Q: What does r2SCAN give for SrNi3B in Imma?
A: The nearest-neighbour Ni–B distance is 2.00 Å and the nearest-neighbour Sr–B distance is 2.98 Å.

Q: What does r2SCAN give for orthorhombic titanium vanadium arsenide TiV<sub>2</sub>As<sub>3</sub> in #26?
A: The nearest-neighbour V–As distance is 2.41 Å and the nearest-neighbour Ti–As distance is 2.63 Å.

Q: What does r2SCAN give for SrInAsO in P63mc?
A: The nearest-neighbour In–O distance is 2.08 Å, the nearest-neighbour Sr–O distance is 2.50 Å and the nearest-neighbour In–As distance is 2.62 Å.

Task: estimate the r2SCAN result for tetragonal In<sub>2</sub>Ir<sub>2</sub>NiFeTi<sub>2</sub> in #115.
Answer: nearest-neighbour Ti–Fe distance 2.68 Å, nearest-neighbour Ti–Ir distance 2.68 Å, nearest-neighbour Ir–In distance 2.69 Å and nearest-neighbour Ni–In distance 2.69 Å

Task: estimate the r2SCAN result for cubic potassium lithium protactinium sulfide KLi<sub>3</sub>Pa<sub>4</sub>S<sub>12</sub> in #204.
Answer: nearest-neighbour Li–S distance 2.61 Å, nearest-neighbour Pa–S distance 2.64 Å and nearest-neighbour K–S distance 3.52 Å

Q: What does r2SCAN give for ZrTi4S8 in R-3m?
A: The nearest-neighbour Ti–S distance is 2.42 Å and the nearest-neighbour Zr–S distance is 2.54 Å.

Task: estimate the r2SCAN result for cubic calcium rhodium germanide Ca<sub>3</sub>Rh<sub>4</sub>Ge<sub>4</sub> in #217.
Answer: nearest-neighbour Rh–Ge distance 2.35 Å and nearest-neighbour Ca–Ge distance 3.10 Å

Task: estimate the r²SCAN+rVV10 result for triclinic C<sub>20</sub>H<sub>15</sub>NO<sub>3</sub> in #2.
Answer: nearest-neighbour H–O distance 1.01 Å, nearest-neighbour C–H distance 1.08 Å, nearest-neighbour C–O distance 1.23 Å, nearest-neighbour C–N distance 1.34 Å and closest C–C contact distance 1.37 Å

Task: estimate the r2SCAN result for tetragonal Hf-Zn-Ga compound Hf<sub>4</sub>ZnGa<sub>11</sub> in #99.
Answer: closest Ga–Ga contact distance 2.78 Å, nearest-neighbour Hf–Ga distance 2.78 Å and nearest-neighbour Hf–Zn distance 2.78 Å

Q: What does r2SCAN give for Y3Ag4Ge2Si2 in Immm?
A: The closest Ge–Ge contact distance is 2.60 Å, the nearest-neighbour Ag–Si distance is 2.62 Å and the nearest-neighbour Y–Ge distance is 3.08 Å.

Task: estimate the r2SCAN result for rhombohedral Ca-La-Rh compound CaLa<sub>2</sub>Rh<sub>9</sub> in #166.
Answer: closest Rh–Rh contact distance 2.59 Å, nearest-neighbour La–Rh distance 3.05 Å and nearest-neighbour Ca–Rh distance 3.06 Å

Task: estimate the r2SCAN result for tetragonal Sc-Ga compound ScGa<sub>6</sub> in #125.
Answer: closest Ga–Ga contact distance 2.37 Å and nearest-neighbour Sc–Ga distance 2.95 Å